Computed values

Compound & System & Theory & Remark & Result \\
\hline
KNbO$_3$(001) thin-film capacitor (polar tetragonal P4mm phase) with TiN(001) electrodes at zero bias (short circuit) & 17 cation planes thick, ending in KO, rock-salt TiN strained to fit the film, started as one domain, polarity named as it started, planes counted from the interface that the polarization points away from & r²SCAN+rVV10 & not checked against measurements; the electrode is strained by up to 6.0%; the film split into two opposed domains, so its polarization and field are only means & avg. cation Bader charge, cation plane no. 13 0.83 e; avg. cation Bader charge, cation plane no. 14 2.81 e; avg. cation Bader charge, cation plane no. 15 0.83 e; avg. cation Bader charge, cation plane no. 16 2.77 e; avg. cation Bader charge, cation plane no. 17 0.80 e \\
an O vacancy with added N near the interface of amorphous ZrO2 on amorphous SiO2 & 1.2 Å into the amorphous ZrO2 from interface 1 & HSE & one site in one model; the defect moves or rebonds away from this site; includes a wider rearrangement of the stack; not checked against measurements & energy required to remove the N atom to a free neutral atom at fixed defect charge +1 4.14 eV \\